Task: estimate the r2SCANh result for ZrBi$_{2}$O$_{5}$ (P2$_{1}$/c) (spin-unpolarized).
Answer: formation energy -2.1 eV per atom

Task: estimate the DFT (r2SCAN) result for SnZrCu$_{2}$(10$\bar{1}$2) surface (P6$_{3}$/mmc).
Answer: work function 4.0 eV